Computed values

Q: What does r²SCAN give for tetragonal Li3Pd4Pb (space group P4/mmm)?
A: The calculated E_gap is 0.00 eV.

Task: estimate the a learned potential, Reuss's bound at 300 K, on a structure that the potential relaxed and DFT didn't result for trigonal Li3PdAg2 (space group P-3m1).
Answer: Reuss-averaged bulk modulus BR at 300 K (ML potential) 49.4 GPa

Experimentally, Mg2Si (Fm-3m) has a bulk modulus of 57 GPa.
Task: estimate the PET-OMAD, Reuss's bound at 300 K (on a structure that the potential relaxed and DFT didn't) result for antifluorite magnesium silicide.
Answer: Reuss-averaged bulk modulus BR at 300 K (ML potential) 52 GPa

Q: What does r2SCAN+U give for monoclinic Ni3MnO4 (space group C2/m)?
A: The E_f is -1.41 eV/atom.

Task: estimate the PBEsol result for cubic NaReO3 (space group Pm-3m).
Answer: E_f -1.77 eV/atom

Task: estimate the HSE06 result for triclinic Mo2Sb3O9(BO3) (space group P1).
Answer: calculated E_gap 3.09 eV

Task: estimate the r²SCAN result for tetragonal RbAgPb3 (space group I4mm).
Answer: volumetric mass density 8.23 g/cc, energy relative to competing phases 28 meV atom⁻¹, cohesive energy (E_coh) 2.57 eV/atom and N(EF) 0.44 per eV per atom

Task: estimate the a calculation of effective masses (r2SCAN on HSE06+D3's structure, without spin-orbit coupling) result for LuTeI (space group Pmmn).
Answer: average effective mass of holes 0.47 m0, DOS effective mass of electrons mde 1.18 m0, lightest principal electron mass 0.46 m0, largest principal value of the conduction-band effective mass tensor 0.83 m0, energy of the next band above the CBM at the same k-point, relative to the CBM 0.00 eV and valence-band DOS effective mass 1.21 m0

Task: estimate the r²SCAN result for tetragonal Tc2AlSi2 (space group I4/mmm).
Answer: E_f -0.62 eV/atom

Task: estimate the optB86b-vdW result for SbAs3Te6 (space group P3m1).
Answer: V/N 29.7 Å³/atom

Task: estimate the a calculation of effective masses (r2SCAN on HSE06's structure, without spin-orbit coupling) result for thortveitite-type magnesium pyrophosphate.
Answer: average effective mass of holes 2.63 m0, DOS effective mass of electrons mde 0.47 m0, lightest principal electron mass 0.46 m0, largest principal value of the conduction-band effective mass tensor 0.51 m0, energy of the next band above the CBM at the same k-point, relative to the CBM 3.46 eV and valence-band DOS effective mass 3.11 m0

Q: What does HSE06 give for monoclinic RbAg3TeSe (space group C2/m)?
A: The calculated Eg (direct) is 0.76 eV.

Task: estimate the optB88-vdW result for rock-salt lead selenide.
Answer: magnetic moment per atom 0.00 μ_B/atom

Task: estimate the anisotropic Eliashberg theory in r2SCAN result for CuAl2-type CuIn2 (space group I4/mcm).
Answer: anisotropic Eliashberg Tc (r2SCAN) 1.1 K

Q: What does PBEsol give for YPdBe3 (space group I4mm)?
A: The calculated E_gap is 0.00 eV.

Task: estimate the the Bethe-Salpeter equation for an X-ray absorption spectrum (on r2SCAN's bands) result for (HF)3(NF3) (space group R3).
Answer: N K-edge XANES first-peak cross section (BSE) 26.286 Mb

Task: estimate the r²SCAN result for hexagonal SrGeC3 (space group P6/mmm).
Answer: V/N 15.2 Å³/atom

In experiments on BeO (P63mc), the linear thermal expansion coefficient is 9 10⁻⁶/K (mean value). In experiments on BeO (bromellite, P63mc), the Grüneisen parameter is 1.27 (298 K).
Q: What does PBEsol, quasi-harmonic to first order give for BeO (space group P42/mnm)?
A: The mean linear thermal expansivity at 300 K calculated with the PBEsol functional is 4.7 ppm/°C, the PBEsol mean coefficient of linear thermal expansion (CLTE) between 300 and 1000 K is 7.9 ppm/°C and the mode-averaged Grüneisen parameter at 300 K calculated with the PBEsol functional is 0.89.

Task: estimate the HSE06 result for T2-MgAl2C2.
Answer: calculated Eg (direct) 3.83 eV

Q: What does LDA give for SrMgSi (space group P4/nmm)?
A: The magnetic moment per atom is 0.00 μ_B/atom.

Q: What does PBEsol give for tetragonal SrCoSi (space group P4/nmm)?
A: The ρ(300 K) is 19.3 micro-ohm cm.

Task: estimate the r²SCAN result for Ba2ThTiO6 (space group R-3).
Answer: volumetric mass density 7.00 g/cc, energy relative to competing phases 74 meV atom⁻¹ and cohesive energy (E_coh) 6.66 eV/atom

Task: estimate the r²SCAN result for LaRhH3 (space group Cmcm).
Answer: volumetric mass density 6.93 g/cc, energy relative to competing phases 0 meV atom⁻¹, cohesive energy (E_coh) 3.91 eV/atom and N(EF) 0.10 per eV per atom

Q: What does HSE06 give for rhombohedral K2Zr(BO3)2 (space group R-3m)?
A: The magnetic moment per atom is 0.00 μ_B/atom.